Simulation summary

According to r²SCAN+rVV10, HfN4Zr4 [I4/m] has a rigidity modulus of 125 GPa and an elastic modulus (E) of 318 GPa.
According to learned potential, on a structure that it relaxed and DFT didn't, a (110) slab of Au2Bi4Sr [P42/mnm] (slab: large) has a ML-potential ΔE_ads(OH) on the ML-relaxed, not DFT-relaxed, structure of 0.46 eV, a ML-potential ΔE_ads(OOH) on the ML-relaxed, not DFT-relaxed, structure of 4.15 eV and a ΔE_ads(OH) − ΔE_ads(OOH) predicted by a machine-learning force field (MLFF) on a structure relaxed by the MLFF rather than DFT of -3.689 eV.
At the r2SCAN level, the (111) surface of MgCu2Ga3 [P4mm] shows a surface energy σ of 0.89 J/m^2.
At the r2SCAN level, the (001) surface of Ti4NbN5 [I4/m] (remark: on (001), N next to Nb, H to N and Nb) shows an energy barrier for dissociating gaseous NH3 on the surface (r²SCAN) of 0.10 eV, an activation barrier Ea for NH3(ads) dissociation calculated with the r2SCAN functional of 0.93 eV and a transition-state energy ETS for dissociative adsorption of NH3 (r²SCAN) of 0.1 eV.